Within DFT (PBEsol), Ni3InSi2 in No. 191 is found to have a bulk modulus of 164 GPa. Within PET-MAD-S 1.6 (machine-learned potential), CaAs3 in No. 12 is found to have a bulk modulus of 43 GPa. Within PET-MAD-S 1.6 (machine-learned potential), Ba3TiSn2O9 in No. 164 is found to have a bulk modulus of 160 GPa. Within MACE-MPA-0+D3(BJ) (machine-learned potential), Ga3BP4 in No. 115 is found to have a bulk modulus of 95 GPa.